DFT results

According to r2SCAN meta-GGA, the (311) AlRuY2 surface (#225) has a surface energy of 1.24 J/m2.
At the r2SCAN meta-GGA level, the (021) surface of Cu2S (Cmcm) shows a surface energy of 0.31 J/m2.
At the r²SCAN+rVV10 level, the (11-20) TaPdBaKO6 surface (#186) shows a surface energy of 1.51 J/m2.
At the r2SCAN meta-GGA level, the (001) Al2Pt2Ca surface (#139) shows a surface energy of 1.19 J/m2.
According to r2SCAN meta-GGA, the (011) AlHo2Ge2 surface (#71) has a surface energy of 1.09 J/m2.
According to r2SCAN meta-GGA, the (311) Heusler InTiNi2 surface (spin polarisation off) has a surface energy of 1.98 J/m2.
According to r2SCAN meta-GGA, the (20-21) Al3RuSc2 surface (#194) has a surface energy of 1.73 J/m2.
According to r2SCAN meta-GGA, the (10-12) surface of WRe3C2 (P-6m2) has a surface energy of 3.85 J/m2.
At the r2SCAN meta-GGA level, the (311) ZrCa6O8 surface (#225) shows a surface energy of 1.42 J/m2.
At the r2SCAN meta-GGA level, the (111) surface of Co7Ge (C2/m) shows a surface energy of 2.07 J/m2.
At the r2SCAN meta-GGA level, the (11-21) La2Ca9O12 surface (#164) (remark: may be polar) shows a surface energy of 1.16 J/m2.
According to r²SCAN+rVV10, the (102) surface of LiSn2O3(OH)3 (Pnma) has a surface energy of 1.14 J/m2.